Computed values

diamond cubic Si (space group Fd-3m), Cu on Si's site, charge -2, spin 1/2, about Cs symmetry, nucleus: Si with 4 Si at 2.36 to 2.37 Å, 2.37 Å from the atom with the most spin, mean of 2 alike
functional: DD-PBE0 on HSE06 geometries
remark: the isotropic part lacks core polarization
isotropic ²⁹Si hyperfine coupling a: -12.3 MHz
axial ²⁹Si hyperfine coupling b (A∥ = a + 2b): -2.49 MHz

Sn_Si in NiSi₂(111) (Si termination, depth 3.0 Å)
functional: rev-vdW-DF2
height of Sn above the clean surface's top atoms: -2.93 Å
displacement of Sn from the lattice site: 0.11 Å
distance from Sn to the nearest Ni: 2.47 Å
distance from Sn to the nearest Si: 2.78 Å
Bader charge of Sn: 0.54 e
largest displacement of a host atom: 0.28 Å

w-aluminum nitride, B atom occupying a N lattice site, direction-averaged, defect charge -2, carrier-phonon scattering not included
functional: HSE06 (partly with r2SCAN force constants) + T-matrix and Boltzmann transport
remark: the same calculation in r2SCAN missed its lab check on dopants that give free carriers; the defect's scattering is probably a little low; the change in the bonds probably reaches beyond the atoms calculated
lattice thermal conductivity at 300 K (1e17 defects/cm³): 340 W/(m K)
lattice thermal conductivity at 300 K (1e18 defects/cm³): 335 W/(m K)
lattice thermal conductivity at 300 K (1e19 defects/cm³): 304 W/(m K)
lattice thermal conductivity at 300 K (1e20 defects/cm³): 189 W/(m K)
lattice thermal conductivity at 300 K (1e21 defects/cm³): 70.4 W/(m K)

bare θ-TaN(0001), ending in Ta, surface Ta atom (bonded to 3 N; level with the surface's top heavy atom; one of 12 alike)
functional: RPBE ΔSCF on r2SCAN+rVV10 geometries
remark: its lab check passed, but had no case like this
core-level Ta 4f7/2 binding-energy shift (relative to the substrate's own line): -0.80 eV

hafnium mononitride (space group No. 225), O randomly substituted for N, c = 5.8/100 per lattice site, or 12% relative to N sites only
functional: PBEsol
shortest distance from O to the nearest O: 3.00 Å
shortest distance from O to the nearest N: 3.07 Å
shortest distance from O to the nearest Hf: 2.23 Å
shortest distance from N to the nearest N: 3.12 Å
shortest distance from N to the nearest Hf: 2.15 Å
shortest distance from Hf to the nearest Hf: 3.02 Å

amorphous indium zinc oxide (1:5 In:Zn) with one O replaced by N, O site, d(O–Zn) = 2.02, 2.04, 2.05 Å and d(O–In) = 2.30 Å in the defect-free cell
functional: HISS
remark: a learned potential made the glass; not checked against measurements, and a related check on crystals missed; one site in one model
transition level below conduction band (+1/-1): 0.94 eV
transition level above valence band (+1/-1): 1.93 eV

a shorted capacitor of polar (Pca21) HfO2 (001) between Mo(110) electrodes, 8 cation planes thick, bcc Mo strained to fit the film, abrupt single-domain model, polarization counted from cubic fluorite
functional: r2SCAN+rVV10
remark: not checked against measurements
lower principal strain of the electrode to fit the film (positive if tensile): 0.3 %
higher principal strain of the electrode to fit the film (positive if tensile): 2.1 %

amorphous In2O3, O atom (bonded to 4 In; 2.72 Å from the defect) at an O vacancy (charge 0; the missing O was bonded to 4 In; nearest metals In at 1.6 Å, In at 1.8 Å, In at 2.4 Å, In at 2.5 Å and In at 3.7 Å)
functional: r2SCAN
remark: such values missed their lab check; a learned potential made the glass
quadrupole coupling C_Q of ¹⁷O: -4.15 MHz
field-gradient asymmetry η: 0.53

gaseous Pd(OH)2, name: dihydroxopalladium
functional: ωB97M-V//ωB97X-D3(BJ)
remark: not checked against measurements
adiabatic ionization energy: 9.68 eV
vertical electron affinity: 2.24 eV
adiabatic electron affinity: 2.46 eV
anion vertical detachment energy: 2.61 eV

reaction between AlH₃ and Ni(tmeda)Cl₂ giving AlH₃Cl and Ni(tmeda)Cl on the Al/Ni-terminated (110) facet of NiAl (all species adsorbed), tmeda: tetramethylethylenediamine
functional: r2SCAN+rVV10//rev-vdW-DF2
remark: the same calculation in rev-vdW-DF2 missed its lab check; the saddle has no imaginary mode on a rigid slab; further bonds break past the saddle; the top lies below the separated reactants or products
activation barrier from the separately adsorbed reactants: -0.04 eV

clean (110)-oriented RuAl surface, surface Al atom (bonded to 6 Ru and 3 Al, and to Co of the adsorbate; level with the adsorbate-free surface's top heavy atom; one of 2 alike) beside intact adsorbed CoCp2, adsorption density 1.00 nm⁻²
functional: r2SCAN ΔSCF on r2SCAN+rVV10 geometries
remark: its lab check passed, but had no case like this; partly dissociated, with a bond stretched by over 18%; at best metastable, as a reacted form is lower
core-level Al 2p3/2 binding-energy shift (relative to the substrate's own line): 0.45 eV
initial-state part of the Al 2p3/2 shift (relative to the substrate's own line): 0.58 eV
final-state (screening) part of the Al 2p3/2 shift (relative to the substrate's own line): -0.13 eV

second activated complex formed as HF splits the silicon–oxygen bond of Si(OH)₃-OSiH₃ (a cluster mimicking SiO₂) in aqueous solution, 6 further explicit waters, etchant at 1 mol/L, associative path; at this point: H transfer
functional: B3LYP-D4/C-PCM
Si-O distance (bond to the leaving group): 1.867 Å
magnitude of the imaginary frequency: 450 cm-1